DFT results

| Formula | Symmetry | Case | Theory | Remark | Result | measured |
|---|---|---|---|---|---|---|
| Zr2SiAsTe2 | P-4m2 | - | r2SCAN+D3(BJ) | - | V/N 23.0 Å³/atom | - |
| MgSiO3 | C2/m, #12 | - | GGA-PBEsol | - | B0 137 GPa | MgSiO3 (ilmenite): bulk modulus = 212 GPa (isothermal) |
| IrRu2 | I4/mmm, #139 | - | optB88-vdW | - | calculated bandgap 0.00 eV | - |
| ScAg2Si2 | I4/mmm | - | PBEsol+U | - | calculated bandgap 0.00 eV | - |
| ZnGa2STe2Se | P1 | - | HSE06 | doubtful: it includes the strain energy of another functional's geometry | mixing enthalpy with respect to P1 ZnGa2SSe3 and P1 ZnGa2STe3 12.31 meV atom⁻¹ | - |
| Ca3MgO4 | Pmmm, #47 | - | HSE06 | - | calculated bandgap 5.63 eV | - |
| BaSrCaTeO6 | Cm, #8 | - | r²SCAN | - | Debye temperature from elastic constants 330.7 K | - |
| YBi3O4Se2 | Amm2 | - | HSE06 | - | formation enthalpy -1.49 eV/atom | - |
| TiRuCu2 | P4/mmm, #123 | - | LAK | - | density of states within about 0.2 eV of the Fermi energy 0.240 states/eV per atom; Fermi-surface average of vF 3.322 10⁵ m/s | - |
| CaSc2Ni3 | P4/mmm | - | HSE12s | - | B0 76 GPa | - |
| AgCu2SbTe4 | I-42m, #121 | (110) plane strained biaxially by -1.5% | HSE06 | - | V/N 29.3 Å³/atom | - |
| ordered Lu2Si0.5Ge1.5O7 | R-3m, #166 | - | LDA | doubtful: it includes the strain energy of another functional's geometry | formation enthalpy -3.10 eV/atom | - |
| Ta5MoCN5 | P3m1, #156 | - | r²SCAN | - | density 13.91 g/cm³; average nearest-neighbor distance 2.204 angstrom; a 2.947 angstrom; c 17.18 angstrom; ⟨dNN⟩ (Mo site, 6-fold coordination) 2.202 angstrom | - |
| Ti3CrN4 | Pm-3m | - | MACE-MPA-0 (machine-learned potential) | - | V/N 9.2 Å³/atom | - |
| CrSn4 | Im-3m, #229 | - | GGA-PBEsol | - | calculated bandgap 0.00 eV | - |
| Cd4In6O12Te | I-43m, #217 | - | HSE06 | - | calculated bandgap 2.12 eV | - |